{"formula": "amorphous In-Ga oxide (In:Ga = 2:1)", "case": "Ga atom (bonded to 5 O; 2.06 Å from the defect) at an O vacancy with one H 4.4 Å away (charge +1; as H on metal; the missing O was bonded to 1 In and 2 Ga; the metals nearest to the vacant site are Ga at 2.1 Å, Ga at 2.5 Å, In at 2.7 Å, In at 3.1 Å and Ga at 3.2 Å)", "xc": "DFT (r2SCAN)", "remark": "such values missed their lab check; a learned potential made the glass; the sign means little, as η is near 1", "quadrupole coupling C_Q of ⁷¹Ga [MHz]": -9.6, "field-gradient asymmetry η": 0.94}